Within r²SCAN+rVV10, aniline adsorbed on graphite(0001) (coverage 0.77 per nm², intact) is found to have a shortest nonbonded distance from adsorbate C to surface C of 3.29 Å.